DFT results

Crystal & Symmetry & Method & Result \\
\hline
SnTa$_{2}$O$_{6}$ & P$\bar{3}$1m & r2SCAN+rVV10 & crystallographic density D$_{x}$ 7.68 g/cm³; formation energy with respect to competing phases 108 meV per atom; atomization energy per atom 6.82 eV atom⁻¹ \\
LaRhC$_{2}$ & Amm2 & r2SCAN+rVV10 & crystallographic density D$_{x}$ 7.41 g/cm³; formation energy with respect to competing phases 20 meV per atom; atomization energy per atom 6.80 eV atom⁻¹; total density of states (TDOS) at E$_{F}$ 0.15 per eV per atom \\